Simulation summary

Within ωB97M-V/SMD//B3LYP-D4, the intermediate in the aqueous oxidation of the Si-Si bond of SiH(OH)2-SiH3 (a cluster model of silicon) by peracetic acid (3 further explicit waters, etchant at 1 mol/L, multistep oxidation; at this point: adduct) is found to have a Si-Si Wiberg bond order (bond to the leaving group) of 0.81, an intrinsic atomic orbital charge on the central Si of 1.28 e and an intrinsic atomic orbital charge on the leaving Si of 0.29 e.

the aqueous conversion of [Ce(NH2OH)(H2O)7]³⁺ (dodecahedral, doublet, ligand bound by 1 O on N, protonated at amine N) to [Ce(NH2OH)(H2O)8]³⁺ (capped square antiprismatic, doublet, ligand bound by 1 O on N, protonated at amine N) (balanced by liquid water; ligand, in any protonation state: hydroxylamine) was studied in ωB97M-V/SMD//B3LYP-D4 with no outer waters (remark: not checked against measurements), where its standard Gibbs energy change at 25 °C equals -4.0 kJ/mol.

Within ωB97M-V//ωB97X-D3(BJ), the F⁻ + SF4Cl⁺ ion-pair channel of gas-phase SF5Cl under electron impact (remark: not checked against measurements) is found to have a thermochemical threshold energy at 0 K of 9.88 eV.

Within B2GP-PLYP-D3(BJ)//ωB97X-D3(BJ), dissociative ionization of gaseous SiCl3(NCO) to SiCl3⁺ + NCO + 2e⁻ by electron impact (remark: not checked against measurements) is found to have a thermochemical threshold energy at 0 K of 12.99 eV.

Within harmonic transition-state theory on optB88-vdW//rev-vdW-DF2, cyclo[C(CH(CH2)2)CHCC(CH3)(O)CHCH]* + O* → cyclo[C(CH(CH2)2)CCHC(CH3)(O)CCH]* + OH* on Ru(10-15) (remark: the same calculation in rev-vdW-DF2 missed its lab check on barriers) is found to have a log10 of the forward rate constant in s⁻¹ (200 °C, per site at unit coverages) of -1.6, a log10 of the forward rate constant in s⁻¹ (300 °C, per site at unit coverages) of 0.9, a log10 of the forward rate constant in s⁻¹ (400 °C, per site at unit coverages) of 2.8 and a log10 of the backward rate constant in s⁻¹ (300 °C, per site at unit coverages) of 4.8.

ZnPtSc (Cmcm, no. 63) (r²SCAN geometry, a < c < b setting) was studied in DFT-r2SCAN, where its product ρλ of resistivity and mean free path (constant mean free path, along a) equals 9.85 ×10⁻¹⁶ Ω m², its product ρλ of resistivity and mean free path (constant mean free path, along b) equals 18.2 ×10⁻¹⁶ Ω m², its product ρλ of resistivity and mean free path (constant mean free path, along c) equals 14.5 ×10⁻¹⁶ Ω m² and its product ρλ of resistivity and mean free path (constant mean free path, from the conductivity's mean over directions) equals 13.3 ×10⁻¹⁶ Ω m².

Within PBE0-D3(BJ) on r²SCAN+rVV10 geometries, the reaction Al-O + H2O → Al-OH + H-O of one molecule with one Al-O bond in MgAl2O4 glass (attack on Al bonded to 4 O, cleaving one typical 1.78 Å bond to O that links 3 Al, at 112° and 117° to that bond) (remark: barely checked against measurements; a learned potential made the glass; other bonds change too; probably about 0.2 eV too low, to judge by coupled cluster on molecules; the search is unsure in glasses with a metal; the attacked bond doesn't fully break; a higher saddle may lie on the way) is found to have a transition-state energy (relative to the free gas and the empty glass) of 1.40 eV.

MoF6 on 4H-polytype SiC(0001) whose top Si atoms each carry one H (molecular adsorption, coverage 1.02 nm⁻²) was studied in rev-vdW-DF2//r²SCAN+rVV10 (remark: not checked against measurements; the gap nearly closes, so it's sensitive to the cell and method), where its adsorption energy (negative if bound) equals -0.20 eV.

A Zn atom (bonded to 3 O; 2.74 Å from the defect) at an O vacancy (charge 0; the missing O was bonded to 4 Zn; nearest metals Zn at 1.6 Å, Zn at 1.7 Å, Zn at 1.8 Å, Zn at 1.9 Å and Zn at 2.7 Å) in amorphous phase of In-Ga-Zn-O with 1:3:6 cation stoichiometry was studied in DFT-r2SCAN (remark: not checked against measurements; a learned potential made the glass; with the core hole its sign may differ), where its initial-state Zn 1s binding-energy shift (relative to its element's mean in the defect-free film) equals 0.68 eV and its initial-state Zn 1s binding-energy shift (relative to the same atom without the defect) equals 0.20 eV.

A nitrogen–aluminum divacancy (V_N–V_Al) in w-AlN (charge +1, spin 1/2, about C1 symmetry, nucleus: Al with 4 N at 1.87 to 1.89 Å, 1.88 Å from the atom with the most spin) was studied in r²SCAN on HSE06 geometries (remark: the isotropic part lacks core polarization), where its isotropic ²⁷Al hyperfine coupling a equals -25.4 MHz and its axial ²⁷Al hyperfine coupling b (A∥ = a + 2b) equals 1.50 MHz.

Within r²SCAN-D4//ωB97X-D3(BJ), the complex of In(CH3)2Cl with Al(CH3)Cl2 formed when In(CH3)3 and AlCl3 exchange ligands in the gas phase (multiplicity: singlet) (remark: not checked against measurements) is found to have an enthalpy at 298 K relative to the separated reactants of -170.8 kJ/mol.

Within DFT-r2SCAN, In (I4/mmm) is found to have a lattice constant a of 3.2317 Å and a lattice constant c of 5.0327 Å. Experimentally, it has a = 3.25, c = 4.95 Å (tetragonal).

the gas-phase dissociative electron attachment e⁻ + Si(tBu)Cl2 → Si(tBu)Cl + Cl⁻ was studied in B2GP-PLYP-D3(BJ)//ωB97X-D3(BJ) (remark: not checked against measurements), where its thermochemical threshold energy at 0 K equals -0.05 eV.

gaseous BiF5⁻ (doublet, anion of: bismuth pentafluoride) was studied in ωB97X-D3(BJ), where its shortest Bi-F distance (center to ligand) equals 2.072 Å, its longest Bi-F distance (center to ligand) equals 2.090 Å, its smallest F-Bi-F angle equals 90 degrees and its largest F-Bi-F angle equals 180 degrees.

Hf single atom on pristine GaSe monolayer, free-standing was studied in RPBE on r²SCAN+rVV10 geometries (remark: not checked against measurements; the highest hop lies on one face, not in the crossing; assumes that the spin changes freely; a lower state that displaces an atom of the sheet isn't counted), where its barrier to pass through the sheet from its deepest site equals 2.88 eV.

Rh (Fm-3m, no. 225) (stretched equally in all directions within (100), thickness unconstrained) was studied in DFT-PBEsol (remark: past the first instability in r2SCAN), where its mean in-plane true stress (at 8% biaxial strain) equals 24.3 GPa, its mean in-plane true stress (at 9.5% biaxial strain) equals 25.3 GPa, its mean in-plane true stress (at 10% biaxial strain) equals 25.2 GPa, its mean in-plane true stress (at 10.5% biaxial strain) equals 24.9 GPa, its mean in-plane true stress (at 11% biaxial strain) equals 24.2 GPa and its mean in-plane true stress (at 12% biaxial strain) equals 20.5 GPa.

An O atom (bonded to 1 In and 3 Zn; 3.36 Å from the defect) at interstitial H (charge -1; as H on metal; nearest metals Zn at 1.6 Å, Zn at 1.7 Å, In at 3.0 Å, Zn at 3.3 Å and In at 3.4 Å) in amorphous In-Zn oxide (In:Zn = 2:1) was studied in DFT-r2SCAN (remark: not checked against measurements; a learned potential made the glass; usually not the lowest form at this charge; without the cell's charged background, about 0.2 eV higher per unit of positive charge; with the core hole its sign may differ), where its initial-state O 1s binding-energy shift (relative to its element's mean in the defect-free film) equals -0.25 eV and its initial-state O 1s binding-energy shift (relative to the same atom without the defect) equals -0.01 eV.

the reaction AlHI2* → AlHI* + I* on Cu(111) was studied in harmonic transition-state theory on r²SCAN+rVV10//rev-vdW-DF2 (remark: the same calculation in rev-vdW-DF2 missed its lab check on barriers), where its log10 of the forward rate constant in s⁻¹ (200 °C) equals 12.0, its log10 of the forward rate constant in s⁻¹ (300 °C) equals 12.1, its log10 of the forward rate constant in s⁻¹ (400 °C) equals 12.1 and its log10 of the reaction probability per collision from the gas (300 °C) equals 0.0.

a short-circuited capacitor of tetragonal P4mm BaTiO3(001) with Ir-terminated IrAl(001) electrodes (16 cation planes thick, ending in TiO2 below and BaO above, CsCl-type IrAl strained to fit the film, abrupt single-domain model, polarized away from the top interface, planes counted from the interface that the polarization points away from) was studied in r²SCAN+rVV10 (remark: not checked against measurements; the electrode is strained by up to 6.2%), where its density of states at the Fermi level in cation plane 13 equals 0.0038 per eV per cation, its density of states at the Fermi level in cation plane 14 equals 0.34 per eV per cation, its density of states at the Fermi level in cation plane 15 equals 0.0095 per eV per cation and its density of states at the Fermi level in cation plane 16 equals 0.34 per eV per cation.

t-HfO2:Ca (P42/nmc) with 6.25% Ca on the cation sublattice and 3.12% charge-compensating V_O on the O sublattice (epitaxial constraint: polar phase (001), biaxial strain -2%, orientation of lowest energy for this phase, 1 SQS, Hf30Ca2O62) was studied in r²SCAN+rVV10 (remark: the tetragonal cell is distorted, and is tetragonal only on average), where its volume per cation site equals 32.52 Å³ and its mean in-plane stress (positive if tensile) equals -8.1 GPa.

A neutral Zn atom on Ga's site in H-covered 2×2 GaN(0001) with adsorbed N adatoms (A = 1.05 nm² per surface cell) was studied in rev-vdW-DF2//r²SCAN+rVV10 (remark: r2SCAN+rVV10 missed its lab check; includes a rearrangement of the surface; the polar slab has an unscreened field), where its segregation energy from the fifth atomic layer to the top atomic layer (a site that bears an adatom) (negative if favourable) equals -0.44 eV.

LuCoGa5 (P4/mmm) (r2SCAN structure) was studied in r²SCAN + spin-orbit coupling + Boltzmann transport with a constant relaxation time (remark: the same calculation in r2SCAN missed its lab check on Hall coefficients for a constant mean free path; the mean Hall coefficient's sign depends on the scattering that is assumed), where its ordinary weak-field Hall coefficient at 295 K (negative if electron-like) (field along a) equals 1.12 ×10⁻¹⁰ m³/C, its ordinary weak-field Hall coefficient at 295 K (negative if electron-like) (field along c) equals -2.86 ×10⁻¹⁰ m³/C and its ordinary weak-field Hall coefficient at 295 K (negative if electron-like) (averaged over directions) equals -0.208 ×10⁻¹⁰ m³/C.

Within ωB97M-V//ωB97X-D3(BJ), InClBr⁻(g) → InCl(g) + Br⁻(g) (remark: not checked against measurements) is found to have a dissociation energy at 0 K of 1.40 eV.

An interstitial Ti atom in zinc-blende InSb (F-43m, no. 216) (Δμ_i = 0 for all elements, relative to the elemental phases) was studied in r²SCAN+rVV10 with HSE06 band edges (remark: an unsure finite-size correction; a lower state may be missing; not checked against measurements), where its formation energy with Fermi level in mid gap equals 0.93 eV and its most stable charge with Fermi level in mid gap equals 2 e.